rev-vdW-DF2 run on atomic H adsorbed on Si-terminated Mo3Si(110) precovered with 14.8 O per nm², 1.35 nm² cell (remark: the surface itself rearranges; the layer rearranges into a higher form than its reference, and a lower one may exist; the layer has a lower arrangement that the search missed) finished: smallest bond length between H of the adsorbate and Si of the surface = 1.47 Å